Calculated properties

nickeline (NiAs) in P6₃/mmc, (0001) in-plane biaxial strain of -1%
functional: GGA-PBEsol
density of states N(E) averaged over approximately E_F ± 0.2 eV: 0.535 states/eV per atom
Drude ħω_p (rms average over x, y and z): 6.671 eV
in-plane Drude plasma frequency: 6.623 eV
intraband plasma energy for polarisation parallel to the c axis: 6.767 eV
mean ρ_0 × λ over crystal directions: 8.062 10⁻¹⁶ Ω m²
bulk resistivity × MFP, basal plane: 8.211 10⁻¹⁶ Ω m²

TiZrC₂ in P4/nmm, 2/2 superlattice
functional: WC
formation energy: -0.87 eV/atom

AgNCO in R3m
functional: GGA-PBE
harmonic average of the effective mass of holes over crystal directions: 1.371 m_e

rhombohedral GeSe
functional: GGA-PBE
remark: doubtful: the gap is so narrow that the bands may be inverted
harmonic average of the effective mass of holes over crystal directions: 0.236 m_e